DFT results

* Pd2InSb, film with its surfaces parallel to the (100) planes, roughly 8 angstroms thick, using the ordered phase's crystallographic axes, outermost indium atoms replaced by gold: r2SCAN mean density of states in a window of roughly ±0.2 eV centred on EF 0.457 states/eV per atom
* GaAlAsSb in P3m1, (11-20) surface, 6.3 Å film: PBEsol mean nearest-neighbour distance 2.501 angstrom, separation of the film's two opposite outermost atomic planes 4.869 angstrom, shortest interatomic distance 2.429 angstrom